A Zn atom (bonded to 4 O; 3.62 Å from the defect) at an O vacancy (charge +2; the missing O was bonded to 2 In and 1 Zn; nearest metals Zn at 2.0 Å, In at 2.0 Å, In at 2.6 Å, Ga at 3.1 Å and Ga at 3.2 Å) in a-InGaZnO₄ (cooling rate 270 K/ps) was studied in r2SCAN meta-GGA (remark: not checked against measurements; a learned potential made the glass; without the cell's charged background, about 0.2 eV higher per unit of positive charge; with the core hole its sign may differ), where its initial-state Zn 1s binding-energy shift (relative to its element's mean in the defect-free film) equals 0.14 eV and its initial-state Zn 1s binding-energy shift (relative to the same atom without the defect) equals 0.33 eV.